Computed values

rVV10 predicts that PbH3Cl in Cmc21 has a formation enthalpy of 0.10 eV/atom.
PET-OMat-S (machine-learned potential) predicts that Ge1 Pt1 Si1 Ti2 in I4/m has a formation enthalpy of -0.76 eV/atom.
MACE-MPA-0 (machine-learned potential) predicts that Ir7 Ni1 in I4/mmm has a formation enthalpy of 0.02 eV/atom.
PBEsol predicts that B1 Ca1 N3 Sr2 in P4/mmm has a formation enthalpy of -1.06 eV/atom.
r²SCAN gives Co2 Hf1 In3 Ni2 in P4̄m2 a formation enthalpy of -0.19 eV/atom.
r²SCAN predicts that Cu2 H4 Na1 Rb1 in F4̄3m has a formation enthalpy of -0.08 eV/atom.
r²SCAN predicts that C2 La1 Ru1 in Cmcm has a formation enthalpy of -0.34 eV/atom.
rev-vdW-DF2 predicts that Ag1 Cd2 Y3 in P3̄m1 (remark: doubtful: it includes the strain energy of another functional's geometry) has a formation enthalpy of -0.37 eV/atom.
rev-vdW-DF2 gives Cd1 Ga2 O6 Si1 in P6̄m2 a formation enthalpy of -1.64 eV/atom.
AM05 predicts that lead metastannate in I4/mcm has a formation enthalpy of -1.42 eV/atom.
r²SCAN+rVV10 predicts that Sr4AuHg3 in Pmm2 has a formation enthalpy of -0.60 eV/atom.
r²SCAN predicts that C2GeSi in R3m has a formation enthalpy of 0.40 eV/atom.
BEEF-vdW predicts that AuSnBi in I4mm has a formation enthalpy of 0.00 eV/atom.
r²SCAN+rVV10 gives C7H7NO3Te in P-1 a formation enthalpy of -0.11 eV/atom.
r²SCAN predicts that Ga1 N4 Sn8 in I4/m has a formation enthalpy of 0.29 eV/atom.
r²SCAN predicts that ordered YAs₀.₅Sb₀.₅ in P6̄m2 has a formation enthalpy of -1.54 eV/atom.
MACE-MPA-0 (machine-learned potential) predicts that Mg4 Pd1 Zn2 in R3̄m has a formation enthalpy of -0.25 eV/atom.
PBEsol predicts that N1 Ni1 O1 Sc1 in Pmmm has a formation enthalpy of -1.47 eV/atom.
r²SCAN+D3(BJ) predicts that As2 Ba1 Nb2 O9 in I4/mmm has a formation enthalpy of -2.30 eV/atom.
Experiment gives NbGe2 (P6222) a formation enthalpy of -20.8 kcal/mol (298 K). SOGGA gives niobium digermanide in Pnma (remark: doubtful: it includes the strain energy of another functional's geometry) a formation enthalpy of -0.38 eV/atom.
MACE-MPA-0 (machine-learned potential) gives ordered Cd₀.₅Zn₀.₅O in Pmmn a formation enthalpy of -1.26 eV/atom.
PET-OMAD-S (machine-learned potential) gives Ge2 Nb1 Ru3 V1 in R3m a formation enthalpy of -0.39 eV/atom.
PBEsol gives B2 O1 Ti3 in C2/m a formation enthalpy of -1.29 eV/atom.
TM predicts that Fe1 Ge2 Lu1 Zr1 in C2/m (remark: doubtful: it includes the strain energy of another functional's geometry) has a formation enthalpy of -0.74 eV/atom.
PET-MAD-S 1.6+D3(BJ) (machine-learned potential) predicts that C₆H₈Br₄Hg₂N₂ in P1̄ has a formation enthalpy of -0.27 eV/atom.
r²SCAN gives ZrTaCoNi3 in Cm (Cm order with 33% unlike pairs) a formation enthalpy of -0.23 eV/atom.
PET-MAD-S 1.6 (machine-learned potential) gives Ag2 Cu1 P1 Te4 in I4̄ a formation enthalpy of -0.02 eV/atom.
MS-B86bl predicts that Pd1 Pt2 Ta1 in Pmmn (remark: doubtful: it includes the strain energy of another functional's geometry) has a formation enthalpy of -0.73 eV/atom.
PBEsol gives In4 S2 Se3 in C2/m a formation enthalpy of -0.51 eV/atom.
PET-OMAD-S (machine-learned potential) predicts that In4GaP3As2 in Imm2 has a formation enthalpy of -0.22 eV/atom.
PBEsol gives Au2 In3 Sc2 in C2/m a formation enthalpy of -0.51 eV/atom.
optB86b-vdW gives Cu1 Ir3 Si4 Zr2 in P4̄m2 a formation enthalpy of -0.76 eV/atom.